{"compound": "polar orthorhombic (Pca21) HfO2 with Y on 6.25% of the cation sites and H on 3.12% of the anion sites", "system": "stress-free, one quasi-random Hf30Y2O62H2 cell", "method": "r2SCAN+rVV10", "Bader charge of Y (average) [e]": 2.23, "Bader charge of Hf (average) [e]": 2.73, "Bader charge of O (average) [e]": -1.37, "Bader charge of H (average) [e]": -0.66}